Calculated properties

| Formula | Symmetry | Functional | AFQMC correction to the cohesive energy [eV/atom] |
|---|---|---|---|
| TlSe-type TlInTe2 | - | AFQMC on cohesion (against r2SCAN+rVV10) | -0.08 |
| layered perovskite Sr2TiO4 | - | AFQMC on cohesion (against r2SCAN) | -0.16 |
| B3 AlP | - | AFQMC on cohesion (against r2SCAN) | 0.08 |
| Ag2InBSe4 | I-4, no. 82 | AFQMC on cohesion (against r2SCAN+rVV10) | -0.14 |
| AgCdF3 | R3c, no. 161 | AFQMC on cohesion (against r2SCAN) | -0.04 |
| HgAs2O6 | P-31m, no. 162 | AFQMC on cohesion (against r2SCAN) | 0.07 |
| SrCaF4 | Cmc21 | AFQMC on cohesion (against r2SCAN) | -0.10 |
| ilmenite-type CdSnO3 | - | AFQMC on cohesion (against r2SCAN) | 0.02 |
| LiTeO2Br | P21/m, no. 11 | AFQMC on cohesion (against r2SCAN) | 0.00 |
| diamond-cubic Ge | Fd-3m | AFQMC on cohesion (against r2SCAN) | 0.14 |
| Cs3AsS4 | I-43m, no. 217 | AFQMC on cohesion (against r2SCAN+rVV10) | -0.04 |
| K3O(NO2) | I4cm, no. 108 | AFQMC on cohesion (against r2SCAN) | -0.04 |